First-principles data

Formula & Symmetry & Theory & Remark & Energy of mixing from BaSiN2 and SrSiN2 in the Cmce structure [meV/atom] \\
\hline
BaSr3Si4N8 & Cm & revPBE+D3(BJ) & doubtful: it includes the strain energy of another functional's geometry & 10.15 \\